Simulation summary

| formula | symmetry | theory | result |
|---|---|---|---|
| Ti<sub>4</sub>Ta<sub>2</sub>C<sub>3</sub>Sb<sub>3</sub> | C2/c | r²SCAN | average Ti Bader charge 1.49 e; average Ta Bader charge 1.46 e; average C Bader charge -2.05 e; average Sb Bader charge -0.91 e |
| delta2-MoN | - | r²SCAN | average Mo Bader charge 1.48 e; average N Bader charge -1.48 e |
| CaY<sub>4</sub>Al<sub>5</sub> | P4/mmm | r²SCAN | average Ca Bader charge 1.25 e; average Y Bader charge 1.35 e; average Al Bader charge -1.33 e |
| MgZr<sub>2</sub>Rh<sub>2</sub> | P4/mbm | r²SCAN | average Mg Bader charge 1.39 e; average Zr Bader charge 1.49 e; average Rh Bader charge -2.19 e |
| EuAg<sub>4</sub>In<sub>8</sub> | I4/mmm | r²SCAN | average Eu Bader charge 1.26 e; average Ag Bader charge -0.35 e; average In Bader charge 0.02 e |
| NdMo6S8 | R-3 | r²SCAN | average Nd Bader charge 2.01 e; average Mo Bader charge 0.99 e; average S Bader charge -0.99 e |
| NaGdCoWO<sub>6</sub> | P2<sub>1</sub> | r2SCAN+U | average Na Bader charge 0.89 e; average Gd Bader charge 2.18 e; average Co Bader charge 1.45 e; average W Bader charge 3.16 e; average O Bader charge -1.28 e |
| Sr<sub>2</sub>Pd<sub>3</sub>Bi<sub>4</sub> | I4/mmm | r2SCAN+rVV10 | average Sr Bader charge 1.41 e; average Pd Bader charge -0.64 e; average Bi Bader charge -0.23 e |